DFT results

Formula  Symmetry  Case  Functional  Remark  Highest-frequency Γ mode without LO–TO splitting [cm⁻¹]  measured
K2TaNbO6  Cm, #8  uniaxial strain ε = +1% along [001]  DFT (r2SCAN)  without LO-TO splitting  840  -
N-Nb2O5  -  -1.5% (100) biaxial strain  DFT-PBEsol  without LO-TO splitting  1008  unstrained Nb2O5 (H, P2/m): highest zone-centre phonon = 995 cm⁻¹ (298 K)
Ag2UO4  I4/mmm, #139  -  rVV10+U  without LO-TO splitting  690  -
RuF2I2  Cmmm, #65  -  rVV10  not the ground state; without LO-TO splitting  508  -
PtNi2Ga  I-4m2, #119  -  MACE-MPA-0 (machine-learned potential)  without LO-TO splitting  219  -
C12H12O4  C2/m, #12  -  rVV10  without LO-TO splitting  3082  -
NaBaP  F-43m, #216  -  DFT-PBEsol  without LO-TO splitting  194  -
AsCl3  R-3, #148  -  r²SCAN+D3(BJ)  without LO-TO splitting  394  -
ZnSiPBi  Cc, #9  -  MACE-MPA-0 (machine-learned potential)  without LO-TO splitting  412  -
Ni7Pd2  P-31m, #162  -  EAM (force field)  without LO-TO splitting  269  -
Pb4MnSe2Te3  I4mm, #107  -  PET-OMat-S (machine-learned potential)  not the ground state; without LO-TO splitting  172  -
vacancy-ordered double perovskite Rb2PtCl6  -  +0.5% (001) biaxial strain  DFT (r2SCAN)  without LO-TO splitting  338  -
Li2MgCoN2  R3m, #160  -  PET-OMat-S (machine-learned potential)  not the ground state; without LO-TO splitting  572  -
gray As  -  uniaxial strain ε = -1% along [1-100]  r²SCAN+D3(BJ)  without LO-TO splitting  264  unstrained As (A7, R-3m): highest zone-centre phonon = 257 cm⁻¹ (A1g mode, approximate, Raman spectroscopy)
semseyite (Pb9Sb8S21)  -  +3.38% shear deformation between [100] and [010]  DFT-PBEsol  without LO-TO splitting  330  -
NbSb6O12  R-3  -  SevenNet-l3i5 (machine-learned potential)  without LO-TO splitting  829  -
TaNbW2Co8  P3m1, #156  -  DFT-PBEsol  without LO-TO splitting  400  -
RuCu3Al  I4mm, #107  -  SevenNet-l3i5 (machine-learned potential)  without LO-TO splitting  296  -
Zn3Cd3Se5Te  C2/m  -  PET-MAD-S 1.6 (machine-learned potential)  without LO-TO splitting  194  -
CrMn2AlB4  Pmmm  -  HSE12s  without LO-TO splitting  927  -
C4H10O  P1, #1  -  SevenNet-0+D3(BJ) (machine-learned potential)  without LO-TO splitting  3184  -
C10H4Cl5NO2S  P-1, #2  uniaxial strain ε = -3% along [001]  r²SCAN+D3(BJ)  without LO-TO splitting  3206  -
LaPd2Al2  P4/nmm, #129  -  PET-OMAD-S (machine-learned potential)  without LO-TO splitting  298  -
NbNi2Fe  P4/mmm  -  DFT-PBEsol  without LO-TO splitting  267  -
CoAgBi6  R-3  -  DFT (r2SCAN)  without LO-TO splitting  183  -
K3TaSe3Te  Cmc2_1, #36  -  PET-OMat-S (machine-learned potential)  without LO-TO splitting  280  -
Hf3Co2Ni2Si5  Pmm2, #25  -  SevenNet-l3i5 (machine-learned potential)  without LO-TO splitting  366  -
Pb2ZnO3  P-3m1, #164  -  DFT (LDA)  without LO-TO splitting  426  -
In5GaAl2N4As4  Pm, #6  -  PET-MAD-S 1.6 (machine-learned potential)  without LO-TO splitting  700  -
B2 AuY  -  -  DFT (LDA)  without LO-TO splitting  110  -
BaCu2S2  I4/mmm, #139  uniaxial strain ε = +1.5% along [110]  DFT-PBEsol  without LO-TO splitting  297  -
NbMoInC  P-3m1, #164  -  DFT-PBEsol  without LO-TO splitting  662  -